Calculated properties

| Compound | System | Theory | Remark | Result |
|---|---|---|---|---|
| interstitial H in amorphous In-W-O with an In/W atomic ratio of 14/1 | number of atoms: 156, sample index: 3 | DD-PBE0 + transition-state theory with r²SCAN prefactors | a learned potential made the glass; the activation energy is too high, to judge by measurements on In-Ga-Zn oxides | log₁₀ Dq (cm² s⁻¹), q = +1, at 100 °C -19.0; log₁₀ Dq (cm² s⁻¹), q = +1, at 200 °C -15.4; log₁₀ Dq (cm² s⁻¹), q = +1, at 300 °C -13.1; log₁₀ Dq (cm² s⁻¹), q = +1, at 400 °C -11.4 |
| interstitial H in amorphous In-Ga-Zn oxide (In:Ga:Zn = 2:1:1) | 171-atom sample no. 6 | DD-PBE0 + transition-state theory with r²SCAN prefactors | a learned potential made the glass; the activation energy is too high, to judge by measurements | log₁₀ Dq (cm² s⁻¹), q = +1, at 100 °C -17.1 |
| interstitial H in amorphous In-Mg-O with an In/Mg atomic ratio of 5/1 | number of atoms: 145, sample index: 4 | DD-PBE0 + transition-state theory with r²SCAN prefactors | a learned potential made the glass; the activation energy is too high, to judge by measurements on In-Ga-Zn oxides | log₁₀ Dq (cm² s⁻¹), q = +1, at 100 °C -14.1; log₁₀ Dq (cm² s⁻¹), q = +1, at 200 °C -11.5; log₁₀ Dq (cm² s⁻¹), q = +1, at 300 °C -9.7; log₁₀ Dq (cm² s⁻¹), q = +1, at 400 °C -8.5 |
| H_i in low-density a-InGaZnO₄ (ρ = 4.75 g/cm³) | number of atoms: 168, sample index: 2 | HSE06 + transition-state theory with r²SCAN prefactors | a learned potential made the glass; the activation energy is too high, to judge by measurements | log10 of the defect diffusion coefficient in cm²/s at 100 °C, with the Fermi level at the CBM and trapping at charge -1 -23.4 |